Computed values

## RhCl(PF₃)₂ adsorbed on Rh(111) with a precoverage of 5.1 C₂H₅ nm⁻², periodic surface cell of 1.57 square nanometres
optB88-vdW//rev-vdW-DF2 results
remark: the same calculation in rev-vdW-DF2 missed its lab check on clean surfaces
adsorbate binding energy (negative = attractive): -1.94 eV